Simulation summary

Compound & Symmetry & Functional & Neel temperature [K] & Mean field temperature [K] & Curie Weiss temperature [K] & Magnon bandwidth [meV] & Fastest magnon speed [km/s] \\
\hline
ScTiSn & P4/nmm & r2SCAN meta-GGA & 117 & 249 & 228 & 426 & 7.1 \\